DFT results

Calculations on a Zn atom (neighbours O at 1.96, 2.05, 2.06 and 2.07 Å; nearest metal In at 3.10 Å; 2.22 Å from the defect) at an O vacancy with one H 2.5 Å away (charge 0; as H on metal; the missing O was bonded to 1 In, 1 Ga and 1 Zn; the metals nearest to the vacant site are In at 2.0 Å, Zn at 2.2 Å, In at 2.6 Å, Ga at 3.1 Å and Zn at 3.1 Å) in amorphous InGaZnO4 of low density (5.24 g/cm³) with HSE06 on r2SCAN geometries (remark: a learned potential made the glass; this form is never the stable one in HSE06) yield a Ns↑ − Ns↓ in the atom's PAW sphere of 0.007 electrons, an on-site p spin magnetisation within the PAW radius of 0.016 electrons and a d-projected spin population within the atomic PAW sphere of 0.012 electrons.